r2SCAN+SOC predicts that Ta4Pd3Au (space group Pm) (+0.5% biaxial strain in the (100) plane) has a mean density of states in a window of roughly ±0.2 eV centred on EF of 0.622 states/eV per atom.

r2SCAN meta-GGA gives Ta5V3 (space group P4/mmm, #123) a refractive index n (λ = 193 nm) of 1.393.

SevenNet-0 (machine-learned potential) predicts that Al3AgNi2Y3 (space group P-62m, #189) has a G_Hill of 18.37 GPa, a Young's modulus E in the Hill approximation of 51.28 GPa, a single-crystal elastic constant C11 of 106.6 GPa, a single-crystal elastic constant C12 of 63.70 GPa, a single-crystal elastic constant C13 of 76.87 GPa and a single-crystal elastic constant C33 of 88.23 GPa.

rMS-RPBEl gives Pt3Se4Te2 (space group Cm) (at 4.5 GPa) a computed Eg of 0.00 eV.

vdW-DF-C09 gives PbSr2O4 (space group I4/mmm, #139) a B0 of 102 GPa.

rev-vdW-DF2 gives Zr2S2SeTe (space group Cm, #8) (P = 1 GPa) a volume of 24.6 Å3/atom.

r2SCAN meta-GGA gives Cd4AsSe2I (space group Aem2, #39) a directionally averaged hole effective mass (harmonic mean) of 0.405 m_0 and a total energy with respect to the I-42m-ordered phase of 2.816 meV per atom.

HLE17 gives GaNaTe2 (space group P-4m2, #115) (-1% isotropic strain within the (001) plane) an E_onset (α = 10 μm⁻¹) of 2.701 eV, a R at 589 nm of 20.65 %, a refractive index n (λ = 589 nm) of 2.661, an extinction coefficient at 589 nm of 0.105, a refractive index n (λ = 193 nm) of 2.243 and an extinction coefficient at 193 nm of 1.520.

HSEsol gives PdNiBaP4 (space group I-4m2, #119) (-0.5% strain applied along the [100] axis) a mean density of states in a window of roughly ±0.2 eV centred on EF of 0.241 states/eV per atom, a total energy per atom referenced to zero strain of 0.167 meV per atom and a σ (uniaxial, tension positive) of -0.371 GPa.

DFT-LDA gives ZrSn2Te6 (space group P-31c) a mean density of states in a window of roughly ±0.4 eV centred on EF of 0.707 states/eV per atom.

HSE06 hybrid DFT gives NaHgS (space group C2/m) a computed Eg of 2.94 eV.

rVV10 gives Sn2SSe (space group R3m, #160) a G_Hill of 10.75 GPa, a Young's modulus E in the Hill approximation of 28.89 GPa, a single-crystal elastic constant C11 of 55.73 GPa, a single-crystal elastic constant C12 of 28.54 GPa and a single-crystal elastic constant C13 of 21.41 GPa.

HSE06+D3(BJ) predicts that H2CdF4 (space group C2/m) (on the lattice of H2HgF4) has a computed Eg of 6.26 eV.

rMS-RPBEl gives FeAu8 (space group I4/mmm) (remark: doubtful: it includes the strain energy of another functional's geometry) a ΔEf of 0.02 eV per atom.

GGA-PBEsol gives Ti4Se3S (space group C2) (remark: without LO-TO splitting) a highest-frequency Γ mode without LO–TO splitting of 342 1/cm.

HSE06 hybrid DFT gives Zn6Pd2Pt (space group C2/m, #12) (-0.75% isotropic strain within the (001) plane) a volume of 14.3 Å3/atom.